cubic Rh3La4 [I-43d], neutral lanthanum self-interstitial, 28-atom host supercell | r2SCAN (remark: doubtful: the average over energy may be far from the value at the Fermi level itself, and can even change the other way) | DOS near E_F (about ±0.4 eV) 0.687 states/eV per atom
monoclinic IrCuS2 [P2/m] | PBEsol | E_form -0.29 eV atom⁻¹